| Formula | Symmetry | System | Functional | Result |
|---|---|---|---|---|
| cubic Nb3Ir | Pm-3n | Ta_Ir center, 1-in-8 replacement | GGA-PBEsol | energy of substitution 1.70 eV |
| tetragonal LaAu2Ge2 | I4/mmm | Zn_Au center, 1-in-10 replacement | vdW-DF2 | density of states within about 0.4 eV of the Fermi energy 0.309 states/eV per atom |